DFT (r2SCAN) run on Nb₂Ti₃C₄ (C2/m) finished: cell length a = 10.23 angstrom, cell parameter along the b axis = 3.112 angstrom, unit-cell parameter c = 7.554 angstrom, density = 5.968 g/cm^3, average nearest-neighbour interatomic distance = 2.121 angstrom, β (conventional cell) = 119.2 °
DFT (r2SCAN) run on Cu₃Pt₃Hf₂ (Pmmm) finished: cell length a = 3.962 angstrom, cell parameter along the b axis = 4.019 angstrom, unit-cell parameter c = 7.652 angstrom, density = 15.44 g/cm^3, average nearest-neighbour interatomic distance = 2.749 angstrom, shortest Pt–X distance (X in the first shell) = 2.750 angstrom
DFT (r2SCAN) run on PbSnCs₂Se₆ (P1), biaxial ε_∥ = +1%, (001) plane finished: cell length a = 7.354 angstrom, cell parameter along the b axis = 7.627 angstrom, unit-cell parameter c = 8.134 angstrom, density = 4.766 g/cm^3, average nearest-neighbour interatomic distance = 2.776 angstrom, shortest Se–X distance (X in the first shell) = 2.388 angstrom
DFT (r2SCAN) run on Ni₂Ag₂W (C2/m), biaxial ε_∥ = -1%, (001) plane finished: cell length a = 8.629 angstrom, cell parameter along the b axis = 3.286 angstrom, unit-cell parameter c = 6.610 angstrom, density = 12.10 g/cm^3, average nearest-neighbour interatomic distance = 2.508 angstrom, shortest W–X distance (X in the first shell) = 2.464 angstrom